{"compound": "fluorinated wurtzite ZnO(0001), with 5.6 bridging F per nm²", "system": "Cl atom (bonded to 3 Zn of the surface) of reacted SiMe3Cl (split into C3H9FSi (with F from the slab, with no bond to the surface) and Cl (on Zn)), coverage 0.92 per nm²", "method": "r²SCAN+rVV10", "remark": "the slab has an unscreened polarization field; other products may be lower", "shortest bond length Cl-Zn (to the surface) [Å]": 2.51, "longest bond length Cl-Zn (to the surface) [Å]": 2.54, "height above the adsorbate-free surface's top heavy atom [Å]": 0.6}